First-principles data

Formula  Space group  System  Method  Calculated E_gap [eV]  observed
C1 Hf1 Ru1  P6̄2m, hexagonal  -  BLYP  0.00  -
HfPtNi2Si4  Pm  -  WC  0.00  -
Ga2 In1 N3  P6₃mc, hexagonal  -  DFT (r2SCAN)  0.92  -
silver niobate  Cmcm, orthorhombic  -0.5% uniaxial strain along [001]  HSE06@PBE  2.88  unstrained AgNbO3 (phase not stated): band gap 2.86 eV